rev-vdW-DF2 with spin-orbit coupling gives a bilayer of H-MoSTe (S-Mo-Te from the bottom) in AbA BcB stacking (sites lettered from the bottom, anions in capitals) (remark: not checked against measurements; rough, as the gap is nearly or fully closed) a valence band maximum relative to the vacuum above (at 0.03 of the way from Γ to K) of -3.563 eV, a share of the valence band maximum on layer 1 from the bottom of 97 %, a share of the valence band maximum on layer 2 from the bottom of 3 %, a conduction band minimum relative to the vacuum above (at K) of -3.531 eV, a share of the conduction band minimum on layer 1 from the bottom of 0.00 % and a share of the conduction band minimum on layer 2 from the bottom of 100 %. r²SCAN on HSE06 geometries gives a Sc_{Hf} center in zircon-type hafnium silicate (charge +1, spin 1, about C1 symmetry) (remark: a lower, rearranged state exists) a net spin on all the Hf atoms of -0.03 electrons, a net spin on all the O atoms of 2.08 electrons, a net spin on all the Sc atoms of -0.01 electrons and a net spin on all the Si atoms of -0.04 electrons. r²SCAN+rVV10//rev-vdW-DF2 gives the decomposition of adsorbed SiCl2F2 to adsorbed SiClF2 and adsorbed Cl on silicon-terminated HfSi(210) (indexed with b < c < a) (remark: not checked against measurements) a reaction energy (each species adsorbed separately) of -1.69 eV. r²SCAN+rVV10 gives Zn-substituted polar orthorhombic ZrO2 with Zn on 3.12% of cation sites and 1.56% of the O sites vacant to compensate it ((001) film at +2% biaxial strain, one quasi-random Zr31ZnO63 cell) a volume per cation site of 34.88 Å³, a mean polar displacement of the anions from their fluorite sites of 0.244 Å and a mean in-plane stress (positive if tensile) of 7.5 GPa. HSE06 predicts that a C_{O}-H_{i} pair in hafnium oxide (space group Pca21) (charge 0, spin 1/2, on the O site with 3 Hf at a mean 2.10 Å, about C1 symmetry, nucleus: Hf with 6 O at 2.05 to 2.27 Å and 1 C at 2.27 Å, 2.27 Å from the atom with the most spin) (remark: this charge is never the stable one; the electron may be partly the host's own; the isotropic part lacks core polarization) has an isotropic ¹⁷⁷Hf hyperfine coupling a of 72.3 MHz and an axial ¹⁷⁷Hf hyperfine coupling b (A∥ = a + 2b) of 7.53 MHz. ωB97M-V//ωB97X-D3(BJ) gives gaseous Cu(OH)(iPr-amd) (name: (N,N'-diisopropylacetamidinato)(hydroxo)copper) a N 2p share of the extra electron's orbital in the rearranged anion of 71 %, a Cu 3d share of the extra electron's orbital in the rearranged anion of 19 %, a C 2p share of the extra electron's orbital in the rearranged anion of 5 % and a root-mean-square radius of the extra electron's orbital in the rearranged anion of 2.1 Å. PBEsol ΔSCF on r²SCAN+rVV10 geometries predicts that a surface Si atom (bonded to 4 Ti and Si, and to C of the adsorbate; level with the adsorbate-free surface's top heavy atom) beside intact adsorbed CF on clean (001) face of TiSi2 in the C54 structure (coverage 0.64 per nm²) (remark: its lab check passed, but had no case like this; the thin slab distorts; the surface is metastable, as it has a lower form; at best metastable, as a reacted form is lower) has a core-level Si 2p3/2 binding energy (from the Fermi level, calibrated to one measured line) of 99.47 eV and a core-level Si 2p3/2 binding-energy shift (relative to the substrate's own line) of 0.32 eV. rev-vdW-DF2 predicts that an ordered monolayer of the amine C8H19N (R-NH2 → RNH2*, R = octyl) on bare CoSi2(111), ending in a Si-Co-Si trilayer (3.28 molecules per nm², 2 per cell) (remark: not checked against measurements) has a reaction energy per molecule (from the uncoated surface and the gas, negative if favourable) of -1.43 eV, a reaction energy per area (from the uncoated surface and the gas, negative if favourable) of -4.7 eV/nm² and a work function of the uncoated surface of 5.32 eV. PBEsol ΔSCF on r²SCAN+rVV10 geometries predicts that a C atom (bonded to H, O and 2 C) of intact adsorbed AlMe2(OiPr) on α-quartz SiO2(0001) with Si–O–Si bridges closing the surface and no hydroxyls (coverage 0.70 per nm²) (remark: not checked against measurements) has a core-level C 1s binding-energy shift (relative to C bonded to H, O and 2 C in gaseous AlMe2(OiPr)) of 0.30 eV. PBEsol on rescaled r²SCAN geometries predicts that a free-standing wire, 0.63 nm across and running along [001], of diplatinum silicide (space group I4/mmm) (12 atoms per repeat, as Pt8Si4, 300 K, current along the wire) (remark: not checked against measurements) has a ballistic conductance (Fermi level shifted by -0.2 eV) of 1.90 G₀, a ballistic conductance (Fermi level shifted by -0.1 eV) of 2.10 G₀, a ballistic conductance (Fermi level shifted by +0.1 eV) of 2.92 G₀ and a ballistic conductance (Fermi level shifted by +0.2 eV) of 2.32 G₀. HSE06 gives a Ta_{Zr}-Va_{O} pair in monoclinic zirconia (space group P21/c) (charge 0, spin 1/2, on the O site with 4 Zr at a mean 2.21 Å, about C1 symmetry, nucleus: Zr with 7 O at 2.04 to 2.27 Å, 3.58 Å from the atom with the most spin) (remark: hardly checked against measurements for such a metal; the isotropic part lacks core polarization) an axial ⁹¹Zr hyperfine coupling b (A∥ = a + 2b) of 0.45 MHz. RPBE//r²SCAN+rVV10 gives the reaction Sc(SCH3)2* + F* → Sc vacancy + ScF(SCH3)2(g) at a top Sc atom (originally bonded to 5 F) on ScF3(100) at its fivefold site (1.62 nm² cell) (remark: not checked against measurements; a state may be metastable; includes a rearrangement of the surface; the vacancy's form may be peculiar to r2SCAN+rVV10) a desorption energy of the etch product of 3.96 eV. rev-vdW-DF2//r²SCAN+rVV10 predicts that the etch step *GaCl2 + Cl2(g) → *GaCl2-Cl + Cl (on 1 P), where Cl is shared with Ga (Cl2 splitting its Cl-Cl bond; once the site has reacted with 2 Cl2) on clean (110) facet of GaP (1.25 nm² cell) (remark: not checked against measurements; a barrierless path may exist; a higher saddle may lie on the way; a lower path may exist; the molecule first splits at other atoms; the saddle covers only a later part of the step; the saddle covers only part of the step) has a reverse barrier of 0.03 eV. HSE06 predicts that a Tc_{Si} center in zinc-blende SiGe (an ordered alloy, in its lowest form at each charge) (remark: not checked against measurements) has a transition level above the valence band top at a hydrostatic volume change of -1.5% (0/-1) of 0.421 eV, a transition level above the valence band top at a hydrostatic volume change of +1.5% (0/-1) of 0.432 eV, a transition level above the valence band top at -2% biaxial strain in the (001) plane in the most favourable orientation (0/-1) of 0.354 eV, a transition level above the valence band top at +2% biaxial strain in the (001) plane in the most favourable orientation (0/-1) of 0.281 eV, a transition level above the valence band top at -1% strain under uniaxial stress along [110] in the most favourable orientation (0/-1) of 0.362 eV and a transition level above the valence band top at +1% strain under uniaxial stress along [110] in the most favourable orientation (0/-1) of 0.392 eV. r2SCAN gives a Ga atom (bonded to 5 O; 3.70 Å from the defect) at an O vacancy (charge 0; the missing O was bonded to 3 Ga; nearest metals Ga at 1.5 Å, Ga at 1.8 Å, Ga at 2.4 Å, Ga at 2.9 Å and In at 3.6 Å) in amorphous ternary oxide containing indium and gallium in a mole ratio of 1 to 5 (remark: such values missed their lab check; a learned potential made the glass) a quadrupole coupling C_Q of ⁷¹Ga of 18.5 MHz and a field-gradient asymmetry η of 0.68. r²SCAN+rVV10 gives GaN with 16.7% cation-site In doping in the layered-hexagonal (h-BN-type) phase, layers held planar (clamped to the wurtzite phase's (0001) plane at +2% biaxial strain, one quasi-random Ga40In8N48 cell) a volume per cation site of 23.36 Å³, a c/a ratio of 1.500 and a mean in-plane stress (positive if tensile) of -8.0 GPa. r2SCAN gives an O atom (bonded to 3 In and 1 Ga; to 2 In and 1 Ga without the defect; 3.86 Å from the defect) at interstitial H (charge -1; as a hydroxyl; nearest metals In at 2.6 Å, In at 2.6 Å, In at 2.7 Å, In at 2.7 Å and In at 3.1 Å) in amorphous ternary oxide containing indium and gallium in a mole ratio of 3 to 1 (remark: not checked against measurements; a learned potential made the glass; metals trap two of the electrons, and in HSE06 such forms are almost never as stable as charge +1; includes a lasting rearrangement of the glass; without the cell's charged background, about 0.2 eV higher per unit of positive charge; with the core hole its sign may differ) an initial-state O 1s binding-energy shift (relative to its element's mean in the defect-free film) of 0.37 eV and an initial-state O 1s binding-energy shift (relative to the same atom without the defect) of -0.03 eV. r²SCAN+rVV10 with HSE06 band edges predicts that a P_{Cd} center in CdMg3Te4 (space group P-43m) (an ordered alloy) (remark: a charge may not be stable) has a highest stable charge of 2 e and a lowest stable charge of -3 e. harmonic transition-state theory on r²SCAN+rVV10//rev-vdW-DF2 predicts that Ir(cyclo[CH2CH2CHCHCH2CHCHCH])(MeCp)* → Ir(MeCp)* + cyclo[CH2CH2CHCHCH2CHCHCH]* on Ir(100) (remark: the same calculation in rev-vdW-DF2 missed its lab check on barriers; close to its periodic image, so may depend on the cell's size; DFT didn't follow the whole path) has a log10 of the backward rate constant in s⁻¹ (300 °C, per site at unit coverages) of -5.3. r²SCAN+rVV10 predicts that the reaction N-TiCl3* + H → N-TiCl2* + HCl (ligand's removal by a hydrogen atom; following N-H* + TiCl4 → N-TiCl3* + HCl; the grafted Ti is bonded to one N and two NH of the surface) on TiN(111) capped by a complete NH layer occupying the next N layer's sites (0.93 nm² cell) has a zero-point correction to the activation barrier (from the adsorbed state) of 0.00 eV, a zero-point correction to the transition-state energy (relative to the separated reactants) of 0.04 eV, a zero-point correction to the adsorption energy before reaction of 0.05 eV and a zero-point correction to the reaction energy (from the separated reactants to the separated products) of 0.17 eV. rev-vdW-DF2 gives the reaction RuCl4* + AlCl3* → AlCl4* + RuCl3* on the Al/Ru-terminated RuAl(110) surface (remark: this method missed its lab check; close to its periodic image, so may depend on the cell's size; only an estimate, as no saddle converged; further bonds break past the saddle; the top lies below the separated reactants or products) an activation barrier from the separately adsorbed reactants of 0.77 eV. RPBE on r²SCAN geometries gives Zn impurity in zirconium disilicide (space group Cmcm) (rich limits set by the pure elements or spontaneous vacancies, ignoring other compounds) (remark: the same calculation in r2SCAN missed its lab check) an equilibrium activation energy of diffusion by Si vacancies, from its most stable site (Zr-rich) of 1.33 eV and an equilibrium activation energy of diffusion by Si vacancies, from its most stable site (Si-rich) of 2.16 eV. HSE06 on r²SCAN geometries gives an In atom (bonded to 6 O; 3.20 Å from the defect) at an O vacancy holding two H (charge +2; as one H on metal and a hydroxyl; the missing O was bonded to 2 In and 2 Ga; nearest metals Ga at 1.7 Å, In at 2.3 Å, In at 2.4 Å, Ga at 2.6 Å and In at 3.5 Å) in amorphous InGaZnO_x (In/Ga/Zn molar ratio 3/2/1) (remark: such values missed their lab check, which had only other elements; a learned potential made the glass) a quadrupole coupling C_Q of ¹¹⁵In of 231 MHz. LDA on r²SCAN+rVV10 geometries predicts that a shorted capacitor of wurtzite Al0.67Sc0.33N (0001) on Pt(111) and under Pd(111) (8 cation planes thick, ordered alloy with zigzag chains of the rarer cation, fcc Pt and fcc Pd strained to fit the film, abrupt single-domain model, polarized toward the top interface) (remark: not checked against measurements) has an out-of-plane electric field in the film (negative if it opposes the polarization) of 0.0 MV/cm. LDA gives a bilayer of α-In2Se3-type In2S3 (fourfold side up) on α-In2Se3-type In2S3 (fourfold side down) midway between AbBcA BaCcB and AbBcA CbAaC stacking (under a vertical pressure of 2 GPa, sites lettered from the bottom, anions in capitals) (remark: not checked against measurements; a layer's own planes slip at some shifts, so it may keep its form only by symmetry) an energy (enthalpy) relative to AbBcA BaCcB stacking of 45.61 meV per unit cell and an interlayer spacing between the facing atomic planes of 2.658 Å. harmonic transition-state theory on r²SCAN+rVV10//rev-vdW-DF2 predicts that the reaction Al(Me-amd)(CH3)* → Al(Me-amd)* + CH3* on Al/Cu-terminated θ-CuAl2(101) (Me-amd: N,N'-dimethylacetamidinate) (remark: the same calculation in rev-vdW-DF2 missed its lab check on barriers) has a log10 of the forward rate constant in s⁻¹ (200 °C) of 6.7, a log10 of the forward rate constant in s⁻¹ (300 °C) of 7.9, a log10 of the forward rate constant in s⁻¹ (400 °C) of 8.7 and a log10 of the backward rate constant in s⁻¹ (300 °C, per site at unit coverages) of 8.8. LAK on r²SCAN geometries predicts that an O atom (bonded to 4 In; 3.07 Å from the defect) at an O vacancy (charge +2; the missing O was bonded to 3 In; nearest metals In at 2.1 Å, In at 2.1 Å, In at 2.7 Å, Zn at 3.0 Å and In at 3.8 Å) in amorphous ternary oxide containing indium and zinc in a mole ratio of 5 to 1 (remark: such values missed their lab check; a learned potential made the glass) has a quadrupole coupling C_Q of ¹⁷O of -2.43 MHz. r2SCAN predicts that O-deficient, Nd-doped monoclinic ZrO2 (P21/c), 6.25% of cation sites holding Nd and 1.56% of O sites empty for charge neutrality (clamped to the polar phase's (111) plane at +2% biaxial strain, in its own lowest orientation, one quasi-random Zr30Nd2O63 cell) (remark: not checked against measurements) has a mean static permittivity (at fixed strain) of 22.2, a static permittivity normal to the film (at fixed strain, with its long axis at about 55° to the film's normal, its twofold axis at about 55° to the film's normal and the normal within its obtuse angle) of 22.5, a mean optical permittivity of 4.95, a lowest principal static permittivity (at fixed strain) of 18.9, a middle principal static permittivity (at fixed strain) of 23.0 and a highest principal static permittivity (at fixed strain) of 24.5. r2SCAN gives interstitial O in Ta2C (space group P-3m1) (most stable site, O next to 4 Ta, O taken from O2 gas) (remark: not checked against measurements) a solution energy (without zero-point energy) of -2.29 eV and a solution energy (with zero-point energy) of -2.21 eV. r2SCAN gives a Zn atom (bonded to 3 O; to 4 O without the defect; 2.27 Å from the defect) at an O vacancy (charge +2; the missing O was bonded to 4 Zn; nearest metals Zn at 2.3 Å, Zn at 2.4 Å, Zn at 2.6 Å, Zn at 3.3 Å and Zn at 3.4 Å) in amorphous ternary oxide containing gallium and zinc in a mole ratio of 1 to 5 (remark: not checked against measurements; a learned potential made the glass; without the cell's charged background, about 0.2 eV higher per unit of positive charge; with the core hole its sign may differ) an initial-state Zn 1s binding-energy shift (relative to its element's mean in the defect-free film) of 0.81 eV and an initial-state Zn 1s binding-energy shift (relative to the same atom without the defect) of 1.03 eV. r²SCAN on HSE06 geometries gives Cu on Ge's site in diamond-cubic Ge (space group Fd-3m) (at the measured lattice, charge 0, spin 1/2, about Cs symmetry, nucleus: Ge with 4 Ge at 2.45 to 2.46 Å, 6.17 Å from the atom with the most spin, mean of 2 alike) (remark: probably depends on the cell's size; sensitive to the k-mesh; rough, as it's sensitive to the k-mesh; the isotropic part lacks core polarization) an isotropic ⁷³Ge hyperfine coupling a of -4.64 MHz and an axial ⁷³Ge hyperfine coupling b (A∥ = a + 2b) of -1.93 MHz. RPBE//rev-vdW-DF2 predicts that the surface reaction Mo(NH)(PF3)4(ads) → Mo(PF3)4(ads) + NH(ads) on Mo/N-terminated β-Mo2N(001) (remark: this method puts whole depositions too far uphill; a bond is so stretched that an adsorbate may be little more than its pieces) has a reaction energy (each species adsorbed separately) of -0.66 eV.